Calculated properties

The (01-12) face of Sc4Ir2Cu (R-3m) (top layer 2 Sc, then 2 Ir) was studied in DFT-r2SCAN, where its vacuum work function equals 2.87 eV. The (101) face of TbCo2Si2 (I4/mmm) (top layer a half-occupied layer of Tb, then Co) was studied in DFT-r2SCAN, where its vacuum work function equals 3.38 eV. The (100) face of SbP2O6 (Cmcm) (top layer a half-occupied layer of Sb, then 2 O) was studied in DFT-r2SCAN, where its vacuum work function equals 4.00 eV. The (0001) face of ZrNb3C4 (R-3m) (top layer a half-occupied layer of Nb, then C, Nb, C and Zr) was studied in DFT-r2SCAN, where its vacuum work function equals 3.14 eV. The (101) face of CaPtSn (Pnma) (top layer Ca, then Pt, Ca and Sn) was studied in DFT-r2SCAN, where its vacuum work function equals 3.10 eV. The (10-2) face of CaSb2 (P21/m) (top layer Sb, then Sb and Ca) was studied in r2SCAN+rVV10, where its vacuum work function equals 3.68 eV. Within DFT-r2SCAN, the (10-11) face of HfNbC2 (R-3m) (top layer a half-occupied layer of Hf, then C) is found to have a vacuum work function of 2.45 eV. The (101) face of GeMoO4 (I41md) (top layer O, then MoO2) was studied in DFT-r2SCAN, where its vacuum work function equals 5.25 eV.